| compound | symmetry | experiment | method | remark | result |
|---|---|---|---|---|---|
| Ti2MnAg | P4/mmm | - | r2SCAN | - | total magnetic moment per atom 0.00 μ_B/atom |
| TaF5 | Pnma | - | r2SCAN+rVV10 shifted to the HSE06 gap | - | n_a(589 nm) 1.52; refractive index n_b at 589 nm 1.52; refractive index n in the crystallographic c direction at λ = 589 nm 1.53 |
| Dy2Te5O13 | P-1 | - | HSE06 | 4f levels left out | theoretical smallest direct band-gap energy E_g,dir 4.27 eV; theoretical band gap with SOC 4.15 eV; theoretical smallest direct gap including spin–orbit coupling (SOC) 4.23 eV |
| LiSrAlF6 | P-31c | optical gap = 10.4 eV (optical absorption edge) | HSE06 | - | theoretical smallest direct band-gap energy E_g,dir 9.79 eV; theoretical band gap with SOC 9.75 eV |